Computed values

InGaSb2Se2Te4 (space group Pm); LDA (remark: doubtful: it includes the strain energy of another functional's geometry); mixing enthalpy with respect to R3m InSbSeTe2 and R3m GaSbSeTe2: 1.112 meV atom⁻¹